Within r²SCAN, the lanthanum copper silicide La4CuSi3 (space group Pmm2, #25) is found to have a formation energy of -0.64 eV/atom.
SrMgAg5 (space group I-4m2) was studied in r²SCAN, where its formation energy equals -0.20 eV/atom.
Within r2SCAN+rVV10, GaCrSe3 (space group P21/m) is found to have a formation energy of -0.72 eV/atom.
the cerium copper silicide CeCu2Si2 (space group I4/mmm, #139) was studied in r²SCAN, where its formation energy equals -0.61 eV/atom.
the cesium tin chloride Cs2Sn3Cl8 (space group C2/m, #12) was studied in r2SCAN+rVV10, where its formation energy equals -1.53 eV/atom.
Within r2SCAN+U, Ba4Y2Cu6NiO15 (space group Cm, #8) is found to have a formation energy of -2.06 eV/atom.
the yttrium scandium aluminum oxide YSc2AlO (space group P4/mmm, #123) was studied in r²SCAN, where its formation energy equals -1.51 eV/atom.
the cesium plutonium tantalum oxide Cs2PuTa3O12 (space group R-3m, #166) was studied in r²SCAN, where its formation energy equals -2.82 eV/atom.